First-principles data

With transition-state theory on rev-vdW-DF2//r2SCAN+rVV10, we obtain for the reaction O-MoCl4* + MeOH → O-MoCl3(OMe)* + HCl (co-reactant's ligand exchange; following O-H* + MoCl5 → O-MoCl4* + HCl; the grafted Mo is bonded to one O of the surface) on α-cristobalite SiO2(101) surface with a single-silanol density of 4.9 nm⁻² (1.63 nm² cell) (remark: r2SCAN+rVV10 missed its lab check on barriers; the products lie above the transition state; the saddle may be that of another motion) a base-10 logarithm of the per-site rate (s⁻¹, per free site) of barrier crossing from the gas at 1 Torr and 200 °C of 4.3, a base-10 logarithm of the per-site rate (s⁻¹, per free site) of barrier crossing from the gas at 1 Torr and 300 °C of 3.6, a base-10 logarithm of the per-site rate (s⁻¹, per free site) of barrier crossing from the gas at 1 Torr and 400 °C of 3.1, a log10 k (s⁻¹) for barrier crossing from the adsorbed state, 100 °C of 4.8, a log10 k (s⁻¹) for barrier crossing from the adsorbed state, 200 °C of 6.4 and a log10 k (s⁻¹) for barrier crossing from the adsorbed state, 300 °C of 7.4. Calculations on the etch step F2(g) → F (on a further Si) + F (on the site's own Si and its neighbour Si), with the surface's Si-Si parted (the first reaction of F2 near the Si-O back bond of (*O)(*Si)(*SiF)SiF; O inserted in one of its back bonds) on Si(100)-(2×1) passivated with one F per dimer atom (two per dimer) (1.18 nm² cell) with transition-state theory on RPBE//r2SCAN+rVV10 (remark: r2SCAN+rVV10 missed its lab check on barriers; another bond may react more easily) yield a log10 of the rate per empty site in s⁻¹ for gas-phase reactant at 1 Torr crossing the barrier at 25 °C of 0.2, a log10 of the rate per empty site in s⁻¹ for gas-phase reactant at 1 Torr crossing the barrier at 250 °C of 1.7 and a log10 of the rate per empty site in s⁻¹ for gas-phase reactant at 1 Torr crossing the barrier at 600 °C of 2.7. With transition-state theory on RPBE//r2SCAN+rVV10, we obtain for the reaction Si2H6(g) → Si2H5* + H* (dissociative adsorption) at the two atoms of one dimer (bare Si and bare Si) on clean Ge(001)-2×1, with its top layer of Si (2.56 nm² cell) (remark: r2SCAN+rVV10 missed its lab check on barriers) a base-10 logarithm of the per-site rate (s⁻¹, per free site) of barrier crossing from the gas at 1 Torr and 300 °C of -2.4, a base-10 logarithm of the per-site rate (s⁻¹, per free site) of barrier crossing from the gas at 1 Torr and 400 °C of -1.8 and a base-10 logarithm of the per-site rate (s⁻¹, per free site) of barrier crossing from the gas at 1 Torr and 500 °C of -1.4.